Formula	Space group	Case	Theory	Remark	Result
Zr₃Ta₂C₅	#166	-	r²SCAN, for its lowest face	-	γ_s 1.63 J/m2; work function Φ 3.43 eV
ZrV2Se4	Cm	-	r²SCAN+rVV10	-	net magnetic moment μ 0.00 μB per atom
LaIn₇Se₂₀(201̄)	#8	-	r²SCAN+rVV10	-	surface formation energy 0.20 J/m2
Ba₃Pb₂MgO₈	#6	Va_{Pb}⁰	r²SCAN	-	vacancy-induced change in total magnetic moment 0.00 Bohr magnetons
Pt7Sn8ReS8	P1	-	r²SCANh	-	calculated density 9.81 g/cm³; formation energy with respect to competing phases 92 meV atom⁻¹
Ca₂SnGeSi₂O₁₀	#2	-	r²SCAN	-	mean atomic volume 11.5 Å³/atom
divanadium pentoxide (V₂O₅)	#12	-	G0W0@r²SCAN	-	minimum vertical band gap from one-shot GW with spin-orbit coupling 3.29 eV; theoretical G0W0+SOC direct–fundamental gap difference 0.14 eV
MgPtSi	Pnma	(010) surface	RPBE	on (010), next to Pt and Si	RPBE dissociative adsorption energy of H₂ (adjacent fragments) -0.50 eV
Cs₂Cu₃NiF₁₀	#2	-	r²SCAN+U	-	bulk elastic modulus 46 GPa
Zr₁₅SnO₃₂	#229	no spin	r²SCAN	-	theoretical band gap 3.21 eV
Cd₃UO₆	#14	-	HSE	-	theoretical smallest valence-to-conduction band separation at the same k-point 3.58 eV; theoretical band gap in the presence of spin-orbit coupling 3.31 eV
MgPd₂Cu	#139	-	r²SCAN	-	net magnetic moment μ 0.00 μB per atom
Ba₃Sb₂S₇	#15	-	r²SCAN+rVV10	-	shear modulus 18 GPa; tensile modulus 45 GPa
Ti4Zn3Ga	Pmmm	-	r²SCAN	-	bulk elastic modulus 117 GPa
HgZn₁₆Be₁₅Te₃₂(112)	#119	-	r²SCAN	-	surface formation energy 0.66 J/m2
LaAsS	Pnma	-	HSE	-	theoretical band gap 0.59 eV